Calculated properties

* Ag2 Fr1 K1 Te2 (P-3m1), Cl substituting for Te (Cl_Te), 1 in 8: DFT (PBEsol) substitution energy 0.38 eV
* (001)-oriented Se1 Te1 surface (P212121), 11.2 Å film: DFT (PBEsol) ionization energy 4.68 eV